{"compound": "Cu (111), bare", "system": "reaction C4H9S* + H2 → Et2S + H* at a full inhibitor layer of diethyl sulfide (bound by Et2S → C4H9S* + ½ H2; 2.7 per nm²), 1.48 nm² periodic slab, gas held at 10 Pa", "method": "transition-state theory on r2SCAN+rVV10", "remark": "this method missed its lab check on layers' densities and losses; other bonds change too", "log10(net TOF / s⁻¹) at 150 °C, without competing reactions": -1.9, "log10(net TOF / s⁻¹) at 250 °C, without competing reactions": -0.9, "log10(net TOF / s⁻¹) at 350 °C, without competing reactions": -0.3, "log10(net TOF / s⁻¹) at 450 °C, without competing reactions": 0.2}